Calculated properties

tetragonal IK5O2Pd (P4/mmm), neutral vacancy on the O sublattice (V_O), 36-atom supercell, elemental reference states | r2SCAN+D3(BJ) | E_form 4.55 eV
cubic MoNi3 (Pm-3n), neutral vacancy on the Ni sublattice (V_Ni), Ni-rich limit, 32-atom supercell | TM (remark: doubtful: it includes the strain energy of another functional's geometry) | E_form 1.74 eV
tetragonal CdPPd5 (P4/mmm), neutral vacancy on the Cd sublattice (V_Cd), 28-atom supercell, elemental reference states | DFT (r2SCAN) | E_form 2.81 eV
trigonal Ba3CaFe2O9 (P-3m1), neutral vacancy on the Fe sublattice (V_Fe), 30-atom supercell, elemental reference states | r2SCAN-L (remark: doubtful: it includes the strain energy of another functional's geometry) | E_form 9.55 eV
monoclinic BaGeO4Sr (P21/m), neutral O interstitial (O_i), 28-atom supercell, elemental reference states | SevenNet-l3i5 (machine-learned potential) | E_form 0.78 eV
Cs2MgCrH6 (P-3m1), neutral Cs vacancy, 30-atom cell, from the pure elements | revTPSS (remark: doubtful: it includes the strain energy of another functional's geometry) | E_form 0.97 eV
rhombohedral Al3Ga2N4P (R3m), neutral vacancy on the N sublattice (V_N) (site 2 of 4), 30-atom supercell, elemental reference states | mBEEF (remark: doubtful: it includes the strain energy of another functional's geometry) | E_form 3.44 eV
hexagonal NP3V5 (P63/mcm), neutral vacancy on the vanadium sublattice (v_V) (8-fold site), 36-atom supercell, elemental reference states | DFT (LDA) (remark: doubtful: it includes the strain energy of another functional's geometry) | E_form 1.03 eV
orthorhombic MoNb2TaW4 (Pmmm), neutral antisite W on the Nb sublattice (W_Nb), 32-atom supercell, elemental reference states | DFT (PBEsol) | E_form 0.01 eV
RbHg2InTe4 (I222), neutral Rb interstitial, 32-atom cell, from the pure elements | hybrid DFT (HSE06) (remark: doubtful: it includes the strain energy of another functional's geometry) | E_form -0.47 eV
tetragonal PPt5Tl (P4/mmm), neutral antisite Tl on the P sublattice (Tl_P), 28-atom supercell, elemental reference states | optPBE-vdW (remark: doubtful: it includes the strain energy of another functional's geometry) | E_form 3.85 eV
trigonal AlAs6Ga5 (P31m), neutral vacancy on the As sublattice (V_As) (site 1 of 3), 36-atom supercell, elemental reference states | DFT (LDA) (remark: doubtful: it includes the strain energy of another functional's geometry) | E_form 3.49 eV